DFT results

Task: estimate the B3LYP-D4/C-PCM result for the second transition state in the aqueous cleavage of the Ge-Cl bond of Ge(OH)3-Cl by acid hydrolysis with H3O⁺ (3 further explicit waters, etchant at 1 mol/L, associative path; at this point: 2 H transfers).
Answer: length of the Ge–Cl bond to the leaving group 2.415 Å and imaginary frequency (absolute value) 542 1/cm